Computed values

* BaNi<sub>2</sub>S<sub>3</sub> (barium nickel sulfide) (No. 92): r2SCAN meta-GGA elastic shear modulus 12.1 GPa, E-modulus 33.9 GPa, Poisson ratio 0.40, mass per unit volume 4.62 g/cc, bulk modulus B 58.5 GPa, Ranganathan–Ostoja-Starzewski anisotropy index 2.1